DFT results

Compound, System, Functional, QTAIM charge of the reacting W atom at the transition state [e], QTAIM charge of the reacting C atom at the transition state [e], QTAIM charge of the reacting H atom at the transition state [e]
bare W(110) slab, "reaction Hf(NMe2)4 → C8H23HfN4* + H* (by C-H scission; Hf(NMe2)4 = tetrakis(dimethylamido)hafnium) at a full inhibitor layer of methoxytrimethylsilane (bound by SiMe3(OMe) → SiC4H11O* + ½ H2; 2.7 per nm²), less one molecule per cell,, 1.48 nm² supercell", r2SCAN+rVV10, 0.15, 0.04, -0.12